{"formula": "wurtzite gallium nitride", "sg": "P6₃mc", "case": "La_Ga defect, defect charge +1, spin magnetic moment 1 μB", "xc": "PBEsol", "remark": "rough, as its electronic state depends on the k-points; sensitive to a small gap between the defect's levels", "bond-stretching force constant k between La and its nearest N neighbor [eV/Å²]": 6.7, "k_stretch(La–N) for the 2nd–3rd closest N atoms to La [eV/Å²]": 8.4, "bond-stretching force constant k between La and its 4th closest N atom [eV/Å²]": 7.6}